We ran PBEsol ΔSCF on r²SCAN+rVV10 geometries on a Si atom (in H2ISi; bonded to 2 H and I, and to O of the surface) of reacted SiH2I2 (split into H2ISi (on Cu and O) and I (on Cu)) on clean (111) surface of Cu2O (coverage 0.81 per nm²) (remark: its lab check passed, but had no case like this; another termination may be more stable; the surface is metastable, as it has a lower form; includes a rearrangement of the slab; other products may be lower; less sure, as electrons probably drifted into a level that the hole pulls down) and found that its EB(Si 2p3/2) (adsorbate-free surface E_vac = 0, calibrated to one experimental line) is 106.89 eV.

We ran LAK on r²SCAN geometries on Si-doped In2O3 (Ia-3, 4.8×10²⁰ cm⁻³, 1.56% of In sites substituted) (periodic array of neutral dopants, site beside 6 O, at the undoped r2SCAN lattice, site symmetry -3, no spin-orbit coupling) (remark: not checked against measurements; another form is close in energy, and other methods may prefer it) and found that its doped-to-undoped band velocity ratio at the Fermi surface, corrected for supercell band folding is 1, its Bloch spectral weight of the unfolded band at the Fermi level EF is 98 %, its projection of the band onto Si atoms at the Fermi surface is 0.5 % and its band weight on replaced host atom (undoped, at FS) is 1.0 %.

When Ge on Zn's site in zinc-blende ZnS (F-43m) (net spin 1 μB at charge +1 and 0 μB at charge 0) is calculated with HSE06 + one-dimensional multiphonon theory (remark: from an extrapolated curve; other routes probably dominate; such values missed their lab check badly, and real capture can be far faster), the direct MPE electron capture cross section at 300 K (initial charge +1) is 7.2e-18 cm², the direct MPE electron capture cross section at 150 K (initial charge +1) is 4.2e-19 cm², the direct MPE electron capture cross section at 450 K (initial charge +1) is 6.1e-17 cm², the direct multiphonon electron capture coefficient at 300 K for the defect in charge state +1 is 1.9e-10 cm³/s and the Ea of the electron capture cross section around 300 K, defect initially in charge state +1 is 0.13 eV.

We ran rev-vdW-DF2 on HCOOH* dissociation to HCOO* + H* on PF3/Ru(0001) with 2.9 PF3 species/nm² (1.02 nm² cell) and found that its length of the breaking O-H bond in the transition state is 1.43 Å, its abs(ν_imag) at the TS, rigid slab is 859 1/cm, its net Bader charge of the adsorbate at the transition state is -0.40 e and its zero-point energy correction to the forward activation energy is -0.20 eV.

When an ordered monolayer of the carboxylic acid C12H25NO2 (R-COOH → RCOO* + H*, R = 11-aminoundecyl, H* on a surface anion) on clean rutile SnO2 (110) surface (3.11 molecules per nm², 2 per cell) is calculated with r²SCAN+rVV10 on rev-vdW-DF2 geometries (remark: this kind of calculation missed its lab check; sensitive to the slab's thickness; such changes were mostly too negative), the ΔWF upon coating (vacuum-level offset, band bending not included) is -2.56 eV.

When the Ag interstitial (Ag_{i}) in B4C (Cm) is calculated with DFT-r2SCAN (remark: the guest may have taken a host atom's site), the Bader charge of the Ag atom in charge state -2 is 0.44 e and the Bader charge of the Ag atom in charge state -3 is 0.35 e.

When a shorted capacitor of polar (Pca21) Hf0.5Zr0.5O2 (001) between Ta-ended TaN(111) electrodes (8 cation planes thick, ordered alloy, rock-salt TaN strained to fit the film, abrupt single-domain model, polarization counted from cubic fluorite, with 1/2 O removed and 1/2 N added for each outermost cation at its top interface, polarized away from the top interface) is calculated with TASK on r²SCAN+rVV10 geometries (remark: not checked against measurements; an electrode reconstructed; an electrode reconstructed in the reference capacitor), the change in electron barrier height at the top interface relative to the stoichiometric interface is 0.36 eV.

We ran rev-vdW-DF2 on the band of the antisymmetric Si-C stretch of CH3 bonded to Si (mixed with the rock of CH3 bonded to Si; the higher in wavenumber of 2 such; one mode per cell) at the reacting site after the step SiMe3Cl → SiMe3* + Cl* on p(2×2) buckled-dimer reconstruction of clean Si(100) (1.2 nm² cell) (remark: the product may have lower forms) and found that its bond length averaged over the stretching bonds is 1.882 Å.